Calculated properties

DD-PBE0 on HSE06 geometries predicts that the v_P-H_i associate in cubic InP (space group F-43m, cubic) (charge +1, spin 1/2, about Cs symmetry, nucleus: P with 4 In at 2.55 to 2.60 Å, 2.6 Å from the atom with the most spin) (remark: this charge is never the stable one; the isotropic part lacks core polarization) has an isotropic component of the phosphorus-31 hyperfine tensor of 92.4 MHz and a ³¹P dipolar HFC A_dip (A∥ = A_iso + 2A_dip) of 13.4 MHz.
DD-PBE0 on HSE06 geometries gives the F_C-P_C associate in 4H-SiC (4H polytype, charge +1, spin 1/2, on the quasi-cubic site of C and the quasi-cubic site of C, about C1 symmetry, nucleus: P with 4 Si at 2.16 to 2.24 Å, part of the defect, 3.54 Å from the atom with the most spin) (remark: the isotropic part lacks core polarization) an isotropic component of the phosphorus-31 hyperfine tensor of 55.1 MHz and a ³¹P dipolar HFC A_dip (A∥ = A_iso + 2A_dip) of 6.48 MHz.
PBEsol on HSE06 geometries predicts that the N_O-P_Si associate in zircon-type HfSiO4 (charge +1, spin 1/2, about Cs symmetry, nucleus: P with 3 O at 1.54 Å and 1 N at 1.63 Å, part of the defect, 1.63 Å from the atom with the most spin) (remark: the isotropic part lacks core polarization; in a test radical the isotropic part was over 25% off the all-electron value) has an isotropic component of the phosphorus-31 hyperfine tensor of -77.3 MHz and a ³¹P dipolar HFC A_dip (A∥ = A_iso + 2A_dip) of -2.15 MHz.
DD-PBE0 on HSE06 geometries gives the N_P-H_i associate in 3C-GaP (charge 0, spin 1/2, about C3v symmetry, nucleus: P with 4 Ga at 2.36 Å, 4.32 Å from the atom with the most spin, mean of 3 alike) (remark: the isotropic part lacks core polarization) an isotropic component of the phosphorus-31 hyperfine tensor of -2.76 MHz and a ³¹P dipolar HFC A_dip (A∥ = A_iso + 2A_dip) of 0.39 MHz.